DFT results

HfCuKSe₃ [P2₁/m, #11] / r2SCAN+rVV10 / volume 24.3 Å³ per atom
Dy₄O₇BCl [P2₁/c, #14] / r2SCAN+rVV10 / volume 13.8 Å³ per atom